Computed values

Task: estimate the scalar-relativistic r2SCAN result for the Ge–Bi pair (neutral atoms, isolated) (best candidate found for the electronic ground state).
Answer: highest occupied orbital eigenvalue εH at 0.35 Å -3.81 eV, highest occupied orbital eigenvalue εH at 0.4 Å -3.55 eV, highest occupied orbital eigenvalue εH at 0.45 Å -2.83 eV, highest occupied orbital eigenvalue εH at 0.5 Å -2.70 eV, highest occupied orbital eigenvalue εH at 0.6 Å -2.56 eV and highest occupied orbital eigenvalue εH at 0.7 Å -2.80 eV

Q: What does scalar-relativistic r2SCAN give for an isolated pair of neutral Sn and La atoms (lowest electronic state found)?
A: The highest occupied orbital eigenvalue εH at 1.4 Å is -3.16 eV, the highest occupied orbital eigenvalue εH at 1.5 Å is -2.90 eV, the highest occupied orbital eigenvalue εH at 1.6 Å is -2.85 eV, the highest occupied orbital eigenvalue εH at 1.8 Å is -3.06 eV, the highest occupied orbital eigenvalue εH at 2 Å is -3.08 eV and the highest occupied orbital eigenvalue εH at 2.2 Å is -3.27 eV.

Task: estimate the scalar-relativistic r2SCAN result for the F–Ir pair (neutral atoms, isolated) (best candidate found for the electronic ground state).
Answer: highest occupied orbital eigenvalue εH at 0.5 Å -4.58 eV, highest occupied orbital eigenvalue εH at 0.6 Å -5.33 eV, highest occupied orbital eigenvalue εH at 0.7 Å -4.82 eV, highest occupied orbital eigenvalue εH at 0.8 Å -4.47 eV, highest occupied orbital eigenvalue εH at 0.9 Å -4.08 eV and highest occupied orbital eigenvalue εH at 1 Å -3.86 eV

Q: What does scalar-relativistic r2SCAN give for the Kr–Lu pair (neutral atoms, isolated) (best candidate found for the electronic ground state)?
A: The highest occupied orbital eigenvalue εH at 0.8 Å is -3.43 eV, the highest occupied orbital eigenvalue εH at 0.9 Å is -3.55 eV, the highest occupied orbital eigenvalue εH at 1 Å is -3.85 eV, the highest occupied orbital eigenvalue εH at 1.1 Å is -3.34 eV, the highest occupied orbital eigenvalue εH at 1.2 Å is -3.89 eV and the highest occupied orbital eigenvalue εH at 1.3 Å is -3.52 eV.

Task: estimate the scalar-relativistic r2SCAN result for the Xe–Os pair (neutral atoms, isolated) (best candidate found for the electronic ground state).
Answer: highest occupied orbital eigenvalue εH at 2.6 Å -4.34 eV, highest occupied orbital eigenvalue εH at 2.8 Å -4.33 eV, highest occupied orbital eigenvalue εH at 3 Å -4.42 eV and highest occupied orbital eigenvalue εH at 3.25 Å -4.57 eV

Task: estimate the scalar-relativistic r2SCAN result for an isolated pair of neutral H and B atoms (lowest electronic state found).
Answer: highest occupied orbital eigenvalue εH at 0.25 Å -6.52 eV, highest occupied orbital eigenvalue εH at 0.3 Å -6.33 eV, highest occupied orbital eigenvalue εH at 0.35 Å -6.11 eV, highest occupied orbital eigenvalue εH at 0.4 Å -5.91 eV, highest occupied orbital eigenvalue εH at 0.45 Å -5.76 eV and highest occupied orbital eigenvalue εH at 0.5 Å -5.63 eV

Task: estimate the scalar-relativistic r2SCAN result for the Al–Tc pair (neutral atoms, isolated) (best candidate found for the electronic ground state).
Answer: highest occupied orbital eigenvalue εH at 0.5 Å -5.15 eV, highest occupied orbital eigenvalue εH at 0.6 Å -4.56 eV, highest occupied orbital eigenvalue εH at 0.7 Å -4.80 eV, highest occupied orbital eigenvalue εH at 0.8 Å -4.16 eV, highest occupied orbital eigenvalue εH at 0.9 Å -4.54 eV and highest occupied orbital eigenvalue εH at 1 Å -4.25 eV

Q: What does scalar-relativistic r2SCAN give for the C–Ar pair (neutral atoms, isolated) (best candidate found for the electronic ground state)?
A: The highest occupied orbital eigenvalue εH at 0.8 Å is -4.67 eV, the highest occupied orbital eigenvalue εH at 0.9 Å is -4.53 eV, the highest occupied orbital eigenvalue εH at 1 Å is -4.56 eV, the highest occupied orbital eigenvalue εH at 1.1 Å is -4.65 eV, the highest occupied orbital eigenvalue εH at 1.2 Å is -4.74 eV and the highest occupied orbital eigenvalue εH at 1.3 Å is -4.83 eV.